DFT results

formula & space group & system & functional & remark & result \\
\hline
Y2GeSiO7 & Cm & on the lattice of In2GeSiO7 & PBE0@PBE & - & computed VBM–CBM gap 7.50 eV \\
GeSc2Se4 & - & sheet, +0.75% biaxial strain in its plane & r²SCAN+rVV10 & - & E(ε) − E(0) 0.836 meV atom⁻¹; mean in-plane 2D stress (positive = tensile) 1.126 N/m \\
HfWTi₂O₈ & P4̄m2, No. 115 & +2% biaxial strain in the (110) plane & PBE & - & unit cell dimension a 3.923 angstrom; c lattice constant 9.992 angstrom; density ρ 6.332 g cm⁻³; average nearest-neighbor distance ⟨dNN⟩ 1.988 angstrom; shortest Hf nearest-neighbour distance 2.036 angstrom; d_max from Hf to its first coordination shell 2.151 angstrom \\
LuGaO₃ & P3m1, No. 156 & -3.6% biaxial strain in the (0001) plane & PBE & - & computed minimum vertical band gap 1.192 eV \\
InGa₂Sb₃As₂P₄ & P1, No. 1 & - & PBEsol & - & V/N 23.7 A^3/atom \\
K₂VNbO₆ & P4/mmm, No. 123 & - & PET-OMat-S (machine-learned potential) & - & V/N 12.5 A^3/atom \\
ZrTi2Nb2N5 & R3m & -1.2% uniaxial strain along [0001] & PBEsol & - & V/N 10.2 A^3/atom \\
ordered In₀.₆Al₀.₄P & I4̄m2, No. 119 & +1% biaxial strain in the (001) plane & GFN1-xTB (tight binding) & - & V/N 24.5 A^3/atom \\
InGa₃Al₂N₆ & P3m1, No. 156 & - & r²SCAN+D3(BJ) & doubtful: it includes the strain energy of another functional's geometry & formation enthalpy -0.84 eV atom⁻¹ \\
MoN & P6₃/mmc, No. 194 & -0.8% biaxial strain in the (0001) plane & PBEsol & - & average DOS within approximately ±0.2 eV of the Fermi level 0.378 states/eV per atom; E(ε) − E(0) 2.928 meV atom⁻¹; mean biaxial stress (tension positive) -6.127 GPa \\
K₂Pb₂CS & P3m1, No. 156 & - & SevenNet-l3i5 (machine-learned potential) & - & V/N 28.2 A^3/atom \\
Mg2CuZnO4 & P4mm & on the lattice of Mg2CdZnO4 & AM05 & - & average DOS within approximately ±0.2 eV of the Fermi level 0.435 states/eV per atom; maximum spin magnetic moment on a single atom 0.001 μ_B \\